First-principles data

When lithium incorporated on the magnesium sublattice (Li_Mg) in cubic Ag4 Ca1 Mg1 (F-43m, No. 216) (1 of 4 replaced) is calculated with HSE06, the electronic density of states near the Fermi level (within about 0.4 eV) is 0.359 states/eV per atom.

When silver incorporated on the ruthenium sublattice (Ag_Ru) (site 2 of 3) in monoclinic Al7 Rh2 Ru5 (P2/m, No. 10) (1 of 10 replaced) is calculated with PET-MAD-S 1.6 (machine-learned potential), the substitutional energy is 0.62 eV.

When bismuth incorporated on the germanium sublattice (Bi_Ge) in tetragonal Au1 Ge1 Zr4 (P4/mcc, No. 124) (1 of 4 replaced) is calculated with r²SCAN, the substitutional energy is 1.48 eV.

When Mn2Pt6Ni (Fmmm) is calculated with PBEsol+DMFT (remark: not the ground state), the maximum long-time d-shell magnetic moment in the paramagnetic phase is 3.696 μB and the maximum instantaneous local moment of a d shell is 3.843 μB.